crystal, system, method, remark, E_seg vs. substitutional solute in bulk NiAl (E_seg < 0: segregation favored) [eV]
Al-for-Ni substitution at the Σ5 (210)[001] symmetric tilt grain boundary in NiAl of CsCl type, "on an Ni site 0.3 Å from the boundary plane, one antisite atom per 0.73 nm²", r2SCAN meta-GGA, not checked against measurements, -1.10